DFT results

| Compound | Symmetry | Case | Functional | Result | experiment |
|---|---|---|---|---|---|
| Y$_{2}$InGaS$_{6}$ | P$\bar{6}$m2 | at 6 GPa | HSE06@PBE | computed direct band gap 1.513 eV | - |
| InB$_{3}$O$_{6}$ | C2 | - | GGA-PBE | m$_{e}$* 0.60 m_0 | - |
| Al$_{2}$SeS | R3m | - | HSE | computed direct band gap 3.271 eV | - |
| SrCaMn$_{2}$O$_{6}$ | Fm$\bar{3}$m | in the unit cell of SrCaTi$_{2}$O$_{6}$ | GGA-PBEsol | total magnetic moment per atom 0.60 μ_B/atom | - |
| rhombohedral ordered In0.5Ga0.5AlO3 | R3 | - | WC | m$_{h}$* (harmonic average over directions) 1.721 m_0 | - |
| La3Si2 | P4/mbm | - | SCAN | average DOS within approximately ±0.2 eV of the Fermi level 1.004 states/eV per atom | - |
| ilmenite-type MgGeO3 | R-3 | - | GGA-PBE | elastic stiffness c33 275.8 GPa; elastic stiffness c44 76.03 GPa; Poisson's ratio (Hill) 0.263; longitudinal sound speed in the polycrystalline material 7.753 km s⁻¹; aggregate shear-wave velocity V$_{S}$ 4.397 km s⁻¹; Debye temperature from elastic constants 673.5 K | longitudinal speed of sound 7.97 km/s (ilmenite structure, polycrystal), transverse speed of sound 4.21 km/s (ilmenite structure, polycrystal) |
| PbSi$_{3}$C$_{4}$ | P3m1 | - | MACE-MPA-0 (machine-learned potential) | elastic stiffness c44 74.70 GPa | - |